[LAK on r²SCAN geometries] amorphous gallium-zinc oxide (5:1 Ga:Zn), Ga atom (bonded to 4 O and 1 H; to 4 O without the defect; 1.75 Å from the defect) at an O vacancy holding two H (charge 0; as two H on metals; the missing O was bonded to 3 Ga; nearest metals Ga at 1.7 Å, Ga at 1.9 Å, Ga at 2.3 Å, Ga at 3.3 Å and Ga at 3.4 Å) (remark: such values missed their lab check; a learned potential made the glass): ⁷¹Ga quadrupole coupling constant (C_Q) = -18.7 MHz
[PBEsol + dilute-defect thermodynamics] RhSi (space group P213), added Si atom, having taken the site of one Rh, which it pushed off (remark: not checked against measurements; a host atom left its site as it relaxed; may not be converged with the cell's size): low-temperature effective formation energy at exact stoichiometry = 5.24 eV
[HSE06] baddeleyite-type hafnium(IV) oxide, Ba_Hf-H_i complex, charge 0, spin 1/2, about C1 symmetry, nucleus: Hf with 7 O at 1.98 to 2.35 Å, 2.28 Å from the atom with the most spin (remark: this charge is never the stable one): net unpaired spin inside the atomic Voronoi polyhedron = -0.013 electrons, l = 0 projected spin population in the atom's PAW sphere = -0.001 electrons, p-orbital spin population in the atom's PAW sphere = -0.001 electrons, d-projected spin magnetization within the atom's PAW sphere = -0.012 electrons
[HISS] magnesium monoxide (MgO), point defect Mn_Mg, net spin 3 μB at charge +2 and 4 μB at charge +1 (remark: such values missed their lab check): Franck–Condon shift d_FC in charge state +2, from the geometry of charge state +1 = 1.61 eV, Huang–Rhys factor S for relaxation in charge state +2 from the geometry of charge state +1 = 23, accepting-mode phonon energy ħΩ for charge state +2, along the +2/+1 configuration coordinate = 65 meV, Franck–Condon shift d_FC in charge state +1, from the geometry of charge state +2 = 1.83 eV, Huang–Rhys factor S for relaxation in charge state +1 from the geometry of charge state +2 = 27, accepting-mode phonon energy ħΩ for charge state +1, along the +2/+1 configuration coordinate = 63 meV
[HSE06 on r²SCAN geometries] amorphous In-Ga-Zn oxide (In:Ga:Zn = 5:1:6), O atom (bonded to 2 In and 1 Zn; 3.51 Å from the defect) at an O vacancy (charge 0; the missing O was bonded to 4 Zn; nearest metals Zn at 1.5 Å, Zn at 1.6 Å, Zn at 1.7 Å, Zn at 2.9 Å and Zn at 3.2 Å) (remark: such values missed their lab check; a learned potential made the glass; the sign means little, as η is near 1): oxygen-17 quadrupolar coupling C_Q = 5.04 MHz
[r2SCAN] V_OH defect (one H inside an O vacancy) in a-In-Ga-Mg-O with In:Ga:Mg = 1:1:1, Fermi level at the conduction band minimum, against ½O2 and ½H2 (remark: a learned potential made the glass; not checked against measurements; some of its traps are shallow in r2SCAN, and may ionise in a larger cell): σ of the defect formation energy E^f over all sampled sites for q = -1 = 0.55 eV
[r2SCAN] amorphous In-Ga-Zn-O (In:Ga:Zn = 1:4:1), In atom (bonded to 5 O and 1 H; to 6 O without the defect; 2.04 Å from the defect) at an O vacancy holding two H (charge +2; as one H on metal and a hydroxyl; the missing O was bonded to 1 In, 1 Ga and 1 Zn; nearest metals Ga at 2.0 Å, In at 2.2 Å, Zn at 2.2 Å, Ga at 3.2 Å and Ga at 3.8 Å) (remark: not checked against measurements; a learned potential made the glass; without the cell's charged background, about 0.2 eV higher per unit of positive charge; with the core hole its sign may differ): In 1s binding energy shift without final-state effects, relative to the In average in the defect-free film = 0.64 eV, initial-state In 1s core-level binding energy shift relative to the same atom in the defect-free structure = 0.63 eV
[ωB97X-D3(BJ)] transition state of the gas-phase oxidative addition Ir(hfac)(CO) + CH3OH → IrH(CH3O)(hfac)(CO), singlet path; hfac: hexafluoroacetylacetonate: d(O–H) of the breaking bond = 1.42 Å, Mayer bond order (MBO) of the O–H bond being broken = 0.29, distance between the Ir and O atoms of the bond being made = 2.03 Å, Mayer bond order of the forming Ir-O bond = 0.66, distance between the Ir and H atoms of the bond being made = 1.60 Å, Mayer bond order of the forming Ir-H bond = 0.72
[r²SCAN+rVV10] amorphous ZrSiO4 network, one Kr atom, at one cell's lowest site, centred 2.76 Å from the nearest atom of the undisturbed glass, closest contact Kr to O 3.09 Å (remark: not checked against measurements; a learned potential made the glass; bonds of the glass change): insertion energy (from the gas phase, negative when bound) = -0.05 eV, zero-point vibrational energy (ZPVE) correction to the solution energy = 0.01 eV
[LAK on r²SCAN geometries] amorphous Ga-Zn oxide (Ga:Zn = 2:1), O atom (bonded to 2 Ga and 1 Zn; 2.87 Å from the defect) at interstitial H (charge +1; as a hydroxyl; nearest metals Ga at 2.3 Å, Zn at 2.6 Å, Zn at 2.6 Å, Ga at 3.1 Å and Zn at 3.1 Å) (remark: such values missed their lab check; a learned potential made the glass; the sign means little, as η is near 1): oxygen-17 quadrupolar coupling C_Q = 4.55 MHz
[PBE0-D3(BJ)//ωB97X-D3(BJ)] gaseous ZrH(vinyl)3, name: hydridotrivinylzirconium (remark: not checked against measurements): vertical ionisation energy (VIE) = 8.78 eV, IE_ad (rearranged cation structure) = 5.63 eV, adiabatic electron affinity (anion optimises to a rearranged structure) = 0.52 eV, vertical detachment energy (VDE) of the structurally rearranged anion = 0.89 eV
[r2SCAN] tantalum heminitride (Ta2N) (space group P-3m1), suspended 0.44 nm diameter [10-10]-oriented nanowire, 6 atoms per repeat, as Ta4N2, 300 K, current along the wire (remark: not checked against measurements; magnetic here, unlike the bulk, perhaps spuriously; functionals differ widely on its moments): G_ball (ΔE_F = -0.2 eV) = 1.52 G₀, G_ball (ΔE_F = -0.1 eV) = 0.853 G₀, G_ball (ΔE_F = +0.1 eV) = 0.481 G₀, G_ball (ΔE_F = +0.2 eV) = 1.89 G₀